Simulation summary

compound & symmetry & system & method & lowest q = 0 optical phonon frequency ν_opt (minus sign if imaginary) [cm-1] \\
\hline
monoclinic Ba4RhAsBrCl & P2/m & +1% [010] uniaxial strain & GGA-PBEsol & 33.77 \\
rhombohedral In3AlN3Sb & R3m & - & r²SCAN & 24.72 \\
hexagonal YPd2Cd & P63/mmc & pressurized to 9 GPa & CHGNet 0.3.0 (machine-learned potential) & 44.48 \\
cubic Ni3SnN & Pm-3m & biaxial ε_∥ = +3%, (111) plane & HSE & 36.10 \\
ZrTi2O & Cmmm & - & HSE & 171.1 \\
monoclinic Cu2HgSiSeS2Te & Cm & -1% [100] uniaxial strain & HSE & 21.06 \\
trigonal In4P2AsSb & P3m1 & biaxial ε_∥ = -3%, (0001) plane & r²SCAN & 29.62 \\
KTe & Pbam & on the lattice of RbTe & SG4 & 16.84 \\